| crystal | symmetry | case | method | remark | result |
|---|---|---|---|---|---|
| ZrSiC2 | #186 | - | r²SCAN | - | reciprocal of the direction-averaged inverse hole effective mass 0.834 m₀ |
| Rh2PdZn3 | #123 | ε_biax = +1% in the (100) plane | vdW-DF2 | - | cell volume per atom 15 Å^3/atom |
| ScAl4Sb4P | #82 | - | DFT-LDA | - | ΔH_f -0.3 eV atom⁻¹ |
| magnesium ditantalate | #44 | - | GGA-PBEsol | without LO-TO splitting | highest optical phonon frequency at Γ 924 cm⁻¹ |
| Mn5Pt | #65 | - | rVV10 | - | net magnetic moment μ 0.4 μB/atom |
| Cu2GaAlS2Se2 | #5 | - | GGA-PBEsol | without LO-TO splitting | highest optical phonon frequency at Γ 412 cm⁻¹ |
| stannite copper cadmium tin sulphide | #121 | ε = +3.6% along [100], all other strain components zero | GGA-PBEsol | - | frequency of the lowest Γ-point optical mode (negative values denote imaginary frequencies) 61.40 cm⁻¹ |
| ScAsO4 | Pbcn | - | HSE | - | cell volume per atom 11 Å^3/atom |
| Pt5Ag3 | #166 | - | r²SCAN | - | ΔH_f 0.0 eV atom⁻¹ |
| CdSnSeTe | R-3m | - | PET-OMat-S (machine-learned potential) | - | single-crystal elastic constant C44 21.78 GPa; Poisson's ratio (Voigt–Reuss–Hill average) 0.321; aggregate compressional wave velocity V_P 3.332 km/s; polycrystalline transverse sound velocity 1.712 km/s; Θ_D (elastic) 187.3 K |
| Ru2Ni | #164 | (0001) plane strained biaxially by +2.4%, remaining dimensions unchanged | GGA-PBEsol | - | density of electronic states g(E) within roughly 0.2 eV on either side of the Fermi level 1.455 states/eV per atom; mean magnitude of the group velocity on the Fermi surface 3.488 10⁵ m/s; Drude plasma energy ħω_p averaged over directions 7.095 eV; unscreened plasma energy in the basal plane 7.711 eV; intraband plasma frequency ω_p (E ∥ c) 5.666 eV; (ρλ)_avg over directions 4.513 10⁻¹⁶ Ω m² |
| Ca3ZnN2O | #123 | - | r²SCAN | - | average electron effective mass 1.03 m₀ |